NiPtAl2 (Fm-3m); DFT-LDA; volume 12.8 Å³/atom
ScZn$_2$SbS$_3$O$_3$ (No. 1); r²SCAN (remark: doubtful); hole mass (harmonic mean over directions) 1.373 m_e
KMgAgTe2 (I-4m2); GGA-PBEsol; volume 29.7 Å³/atom
Pb4SiGe3 (P3m1); GGA-PBEsol; lowest optical phonon at the zone centre (negative if imaginary) 22.14 cm⁻¹